DFT results

[ωB97M-V/SMD//B3LYP-D4 with 12 explicit outer waters] aqueous half-reaction [Fe(H3SiO4)(H2O)5]²⁺ + e⁻ ⇌ [Fe(H3SiO4)(H2O)5]⁺, ligand, in any protonation state: silicate (remark: the method's mean absolute error on like measurements is 0.19 V): standard half-cell reduction potential versus SHE = 0.72 V